DFT results

r2SCAN run on BiGe3Sr2Zn4 (P-4m2) finished: Fermi-level density of states = 0.18 per eV per atom
r²SCAN+rVV10 run on SbSc2Te (R3m) finished: Fermi-level density of states = 0.76 per eV per atom
r2SCAN run on BiPd6Sc (P4/mmm) finished: Fermi-level density of states = 0.23 per eV per atom
r2SCAN run on iron tetraboride (FeB4) (Immm) finished: Fermi-level density of states = 0.15 per eV per atom
r²SCAN+rVV10 run on COY4 (P2/m) finished: Fermi-level density of states = 0.66 per eV per atom
r2SCAN run on Cu4MgPt (F-43m) finished: Fermi-level density of states = 0.35 per eV per atom
r2SCAN run on CuGaSrZn (R3m) finished: Fermi-level density of states = 0.55 per eV per atom
r2SCAN run on CoFe6Pd (R-3m) finished: Fermi-level density of states = 0.34 per eV per atom
r2SCAN run on Ir2NiZn4 (I4/mmm) finished: Fermi-level density of states = 0.17 per eV per atom
r2SCAN run on CoGa2MnPt2Ti2 (P-4m2) finished: Fermi-level density of states = 0.67 per eV per atom
r2SCAN run on Hf2In2Ir3 (R-3m) finished: Fermi-level density of states = 0.25 per eV per atom
r2SCAN run on Sr2Pt4GaSn3 (P-4m2) finished: Fermi-level density of states = 0.50 per eV per atom
r2SCAN run on Nb14WSb (Cmmm) finished: Fermi-level density of states = 1.00 per eV per atom
r2SCAN run on La5PtGa2 (Pbam) finished: Fermi-level density of states = 1.08 per eV per atom
r²SCAN+rVV10 run on Bi2RhSr (Immm) finished: Fermi-level density of states = 0.48 per eV per atom
r2SCAN run on C4NaO12Zn3 (R32) finished: Fermi-level density of states = 0.26 per eV per atom
r2SCAN run on HfSi4Zr5 (P4/m) finished: Fermi-level density of states = 0.72 per eV per atom
r²SCAN+rVV10 run on Ce4N2SeTe2 (C2/m) finished: Fermi-level density of states = 0.82 per eV per atom
r2SCAN run on CoNb4Ru5 (C2/m) finished: Fermi-level density of states = 0.42 per eV per atom
r2SCAN run on Ca2RhSn6 (Amm2) finished: Fermi-level density of states = 0.51 per eV per atom
r2SCAN run on Zr2Pd2Au (Cmcm) finished: Fermi-level density of states = 0.57 per eV per atom
r2SCAN run on HfPtZn2 (F-43m) finished: Fermi-level density of states = 0.40 per eV per atom
r2SCAN run on CS3Sc8 (R-3m) finished: Fermi-level density of states = 0.51 per eV per atom
r2SCAN run on Fe8ScTa3 (R3m) finished: Fermi-level density of states = 0.75 per eV per atom